Within TM, the (100) facet of monoclinic TaVC2 [No. 12] (19.4 Å film) is found to have a theoretical band gap E_g of 0.0 eV. Within GGA-PBEsol, cubic CoMoNb2 [No. 225] (remark: without LO-TO splitting) is found to have a highest phonon wavenumber at q = 0 (without LO–TO splitting) of 230 cm⁻¹.